First-principles data

According to DFT-PBEsol, CaCu2SiSe4 (space group I-42m) (remark: doubtful) has a direction-averaged optical dielectric constant of 8.286 and an orientationally averaged refractive index in the long-wavelength limit of 2.878.
According to DFT-HSE06, Ti2VMo2 (space group R-3m) has an elastic stiffness coefficient c33 of 273.7 GPa, an elastic stiffness coefficient c44 of 67.67 GPa, a Poisson's ratio νH in the Hill approximation of 0.359, a polycrystalline longitudinal elastic wave velocity vl of 5.971 km/s, an aggregate shear-wave velocity VS of 2.797 km/s and an elastic Debye temperature θD of 377.7 K.
At the DFT-PBEsol level, Ta2Nb2CN (space group Pm) (on the lattice of Ta2V2CN) shows an EPC constant λ of 0.350 and a 300 K electron mean free path of 9.991 nm.
According to DFT-PBEsol, ordered RbCaAs0.5Sb0.5 (space group P4mm) (remark: doubtful) has a harmonic mean of the directional hole effective masses of 1.517 m₀.